| Compound | System | Method | Remark | Result |
|---|---|---|---|---|
| reaction Al(hfac)(CH3)* → Al(hfac)* + CH3* on Al/Cu-terminated η2-CuAl(001) (axes b < c < a) | hfac: hexafluoroacetylacetonate | r²SCAN+rVV10//rev-vdW-DF2 | this method puts whole depositions too far uphill | reaction energy with each species adsorbed separately 0.86 eV |
| Si₃H₈* → SiH₃SiHSiH₃* + H* step on PtSi(011) with Si termination, axes b < a < c, and 6.3 Cl per nm² preadsorbed | 1.58 nm² cell | RPBE//rev-vdW-DF2 | not checked against measurements; the surface itself rearranges | reaction energy with each species adsorbed separately 1.21 eV |
| dissociation of adsorbed CH₂ into adsorbed CH and H on Ir(100) | - | r²SCAN+rVV10//rev-vdW-DF2 | not checked against measurements | reaction energy with each species adsorbed separately -0.95 eV |
| Si(111) with a monolayer of Br (one on each outermost Si atom) | etch step (*Si)3SiBr + HF(g) → (*Si)2SiBrF + *SiH (HF breaking the Si-Si back bond), 1.15 nm² cell | rev-vdW-DF2//r²SCAN+rVV10 | not checked against measurements; other bonds change too; the product probably lies well above its usual form | reaction energy from separated reactants to product 0.86 eV |
| Si₂H₆* + Cl* → SiH₃SiH₂* + HCl* on Ni/Si-terminated NiSi(111) with 6.9 Cl/nm² precoverage | 1.16 nm² cell | r²SCAN+rVV10//rev-vdW-DF2 | not checked against measurements; the layer rearranges into a higher form than its reference, and a lower one may exist | reaction energy with each species adsorbed separately 0.18 eV |
| H elimination from adsorbed cyclo[CH₂CH₂CH₂CH₂CH] to cyclo[CH₂CH₂CH₂CHCH]* and H* on the tetragonal MoSi₂(110) surface terminated by both Mo and Si | - | RPBE//rev-vdW-DF2 | not checked against measurements | reaction energy with each species adsorbed separately 0.33 eV |
| reaction HI* → H* + I* on Ru(0001) precovered with 1.3 PhEt per nm² | 1.59 nm² cell, PhEt: ethylbenzene | rev-vdW-DF2 | not checked against measurements | reaction energy with each species adsorbed separately -2.21 eV |
| AlH(CH₃)₂* dissociation to Al(CH₃)₂* and H* on the Al/Co-terminated CoAl(110) surface at a preadsorbed CH₃ coverage of 6.6 nm⁻² | 0.91 nm² cell | RPBE//rev-vdW-DF2 | this method puts whole depositions too far uphill; the layer rearranges into a higher form than its reference, and a lower one may exist; an adsorbed state may be short-lived | reaction energy with each species adsorbed separately -0.02 eV |